At the r2SCAN level, tetragonal Nb4NiGa in P4/mcc, tetragonal shows a density of 8.46 g/cm3, a decomposition energy ΔE_d (compound minus competing phases) of 28 meV atom⁻¹, a cohesive energy per atom of 5.76 eV atom⁻¹ and an electronic density of states at the Fermi level N(E_F) of 0.76 per eV per atom.
At the r2SCAN level, orthorhombic PtSn2 in Pnnm, orthorhombic shows a density of 10.16 g/cm3, a decomposition energy ΔE_d (compound minus competing phases) of 24 meV atom⁻¹, a cohesive energy per atom of 4.48 eV atom⁻¹ and an electronic density of states at the Fermi level N(E_F) of 0.49 per eV per atom.
According to r2SCAN, orthorhombic Sc4ON3 in Cmmm, orthorhombic (NM calculation) has a density of 4.39 g/cm3, a cohesive energy per atom of 6.68 eV atom⁻¹ and an electronic density of states at the Fermi level N(E_F) of 0.166 per eV per atom.
At the r2SCAN level, orthorhombic Nb3Co4B7 in Cmcm, orthorhombic shows a density of 7.62 g/cm3, a decomposition energy ΔE_d (compound minus competing phases) of 7 meV atom⁻¹, a cohesive energy per atom of 6.39 eV atom⁻¹ and an electronic density of states at the Fermi level N(E_F) of 0.37 per eV per atom.